{"formula": "VSi2", "sg": "P6_222", "case": "free-standing (0001) slab, 1.05 nm thick,, at 300 K, for charge transport in the [11-20] direction in a slab of 5 atomic planes", "xc": "r2SCAN", "remark": "not checked against measurements; magnetic here, unlike the bulk, perhaps spuriously", "ballistic Landauer conductance per unit width at μ − EF = -0.2 eV [G₀/nm]": 3.17, "ballistic Landauer conductance per unit width at μ − EF = -0.1 eV [G₀/nm]": 3.13, "ballistic Landauer conductance per unit width at μ − EF = +0.1 eV [G₀/nm]": 4.13, "ballistic Landauer conductance per unit width at μ − EF = +0.2 eV [G₀/nm]": 4.72}
{"formula": "reaction Ir(MeCp)(cod)* → Ir(cod)* + (MeCp)* on Ir(211) precovered with 7.7 O per nm²", "case": "1.82 nm² cell, cod: 1,5-cyclooctadiene", "xc": "optB88-vdW//rev-vdW-DF2", "remark": "the same calculation in rev-vdW-DF2 missed its lab check on clean surfaces' barriers", "transition-state energy referenced to the vapor-phase reactant [eV]": -2.11}